Calculated properties

At the PBEsol level, a platinum atom occupying a gold lattice site in cubic LaAuCu$_4$ (No. 216) (1 in 4) shows a density of states within about 0.4 eV of the Fermi level of 0.468 states/eV per atom.